According to r²SCAN with HSE06 band edges, a copper-for-magnesium substitution (Cu_Mg) in MgAl2O4 spinel (No. 227) (remark: such peaks were too low in GaN; this method missed its lab check on levels) has a PL band maximum ħω_max for radiative capture of a VBM hole in charge state -1 of 3.13 eV.
According to r²SCAN with half a core hole, an O atom (neighbours Ga at 1.80 Å (which has 4 O), Zn at 1.91 Å (4 O), Zn at 1.95 Å (4 O)) in non-crystalline In–Ga–Zn oxide with [In]:[Ga]:[Zn] = 1:1:2 (pristine structure from quench run 4, 1 eV line broadening, absolute energy scale set by the measured peak of ZnO) (remark: not checked against measurements; a learned potential made the glass) has an O K-edge absorption intensity at the top of peak 1 of 2 (as a cross section) of 1.20 Mb and a σ_abs at O K-edge peak 2 of 2 of 0.71 Mb.
At the HSE06 on r²SCAN geometries level, a Ga atom (neighbours O at 1.83, 1.84 and 1.91 Å; H at 1.58 Å; nearest metal Ga at 3.04 Å; 1.58 Å from the defect) at an O vacancy holding one H (charge 0; as H on metal; the missing O was bonded to 3 Ga; nearest metals Ga at 2.2 Å, Ga at 2.4 Å, Ga at 2.6 Å, Ga at 3.1 Å and Ga at 3.3 Å) in amorphous Ga2O3 (remark: not checked against measurements; a learned potential made the glass; this method's Ga and In couplings were 30 to 70% too small in two measured radicals; the isotropic part lacks core polarization; this form is never the stable one in HSE06) shows an A_iso(⁶⁹Ga) of 7.4 MHz, a principal value of A(⁶⁹Ga) with the smallest magnitude of 2.3 MHz, a ⁶⁹Ga hyperfine principal value (intermediate in magnitude) of 2.5 MHz and a largest-magnitude principal value of the ⁶⁹Ga hyperfine tensor of 17.6 MHz.
According to RPBE//r²SCAN+rVV10, the reaction O-H* + O-Hf(NEtMe)3* → (O)2Hf(NEtMe)2* + HNEtMe (later ligand exchange; following O-H* + Hf(NEtMe)4 → O-Hf(NEtMe)3* + HNEtMe; the grafted Hf is bonded to two O of the surface) on hydroxylated m-ZrO2(-111) (4.5 bridging OH nm⁻²) (lateral cell area of 1.33 nm²) (remark: not checked against measurements) has a reaction energy including product desorption, at the best site found of -0.64 eV and a reaction energy ΔE before by-product desorption, products adsorbed of 0.21 eV.
At the scalar-relativistic Hartree-Fock level, an isolated pair of neutral He and S atoms (lowest electronic state found, head-on collision, by centre-of-mass energy) (remark: not checked against measurements) shows a closest-approach distance at 1000 eV of 0.1764 Å and a closest-approach distance at 3000 eV of 0.0893 Å.
According to ωB97M-V//ωB97X-D3(BJ), the gas-phase dissociative ionization e⁻ + Nb(NtBu)F → NbF + NtBu⁺ (rearranged) + 2 e⁻ (remark: not checked against measurements) has a 0 K thermochemical threshold energy of 11.22 eV.
According to HSE06 on r²SCAN geometries, O on As's site at the Ga core of the 90° Shockley partial in GaAs (F-43m) (Burgers vector 1/6⟨112⟩, line along ⟨110⟩, glide plane (111), core structure: glide set, with the double-period reconstruction, one defect per 16.0 Å of line) (remark: the same calculation in r2SCAN missed its lab check in Si; includes the potential of a charged line, which depends on the cell) has an Eb to the dislocation (Eb > 0 attractive), EF − E_VBM = 0.45 eV of 1.23 eV and an Eb to the dislocation (Eb > 0 attractive), EF − E_VBM = 1.19 eV of 1.09 eV.
According to r²SCAN molecular dynamics, one impact of a neutral 15 eV He atom on clean (100)-oriented tungsten surface (target at 0 K, bombarded at normal incidence, line of incidence 1.08 Å from W in the surface plane and 1.44 Å from W 1.5 Å beneath it, depth zero at the highest host atom, negative on the vacuum side) (remark: one trajectory, not a mean) has a distance from the projectile to the nearest atom at 0.5 fs of 3.49 Å, a distance from the projectile to the nearest atom at 2.9 fs of 2.88 Å, a distance from the projectile to the nearest atom at 5.3 fs of 2.29 Å, a distance from the projectile to the nearest atom at 7.8 fs of 1.75 Å, a distance from the projectile to the nearest atom at 10.5 fs of 1.35 Å and a distance from the projectile to the nearest atom at 13.6 fs of 1.52 Å.